Calculated properties

Task: estimate the r2SCAN+SOC result for HfNb2Sn(100) (P21/m) (12.7 Å thick layer).
Answer: density of electronic states g(E) within roughly 0.2 eV on either side of the Fermi level 0.846 states/eV per atom

Task: estimate the sX-LDA result for YbOBr (P4/nmm) (remark: 4f levels left out).
Answer: calculated band-gap energy 5.32 eV

Q: What does HSEsol give for Ba3EuTi4O10 (I4/mmm)?
A: The density of electronic states g(E) within roughly 0.4 eV on either side of the Fermi level is 0.200 states/eV per atom, the spin polarisation of the electronic states near the Fermi level is 34.40 % and the largest atomic spin magnetic moment is 6.901 μB.

Q: What does GGA-PBEsol give for the (11-20) surface of CoNi2Cu5 (R3m) (6.2 Å film)?
A: The specific surface energy is 2.26 J m-2.

In the lab, Bi2S3 (bismuthinite, Pnma) shows a formation enthalpy of -143.1 kJ/mol.
Q: What does r²SCAN give for Bi2S3 (R-3c)?
A: The ΔHf is -0.40 eV/atom.

Task: estimate the HSE result for the (010) surface of TaNbGe4 (C2/m) (10.1 Å film).
Answer: calculated band-gap energy 0.00 eV

Q: What does GGA-PBEsol give for Hg4SeSTe2 (C2)?
A: The cell volume per atom is 30.7 A^3/atom.

Q: What does rSCAN give for Ga3As2Sb(10-10) (P31m) (6.2 Å thick layer)?
A: The electron affinity (EA) is 4.57 eV.

Task: estimate the PET-MAD-S 1.6 (machine-learned potential) result for ordered CdS0.2Se0.8 (I-4m2).
Answer: ΔHf -0.77 eV/atom

Task: estimate the GGA-PBEsol result for CoPS (P21/c) (remark: without LO-TO splitting).
Answer: highest Γ-point phonon frequency 465 1/cm

Task: estimate the MEAM (force field) result for FeCo3 (R-3m).
Answer: cell volume per atom 11.3 A^3/atom

Q: What does GGA-PBEsol give for a substitutional selenium impurity at the arsenic site (SeAs) (site 4 of 4) in In2Ga3AlAs6 (Pmm2) (1 out of 12) (remark: doubtful)?
A: The substitutional energy is -0.03 eV.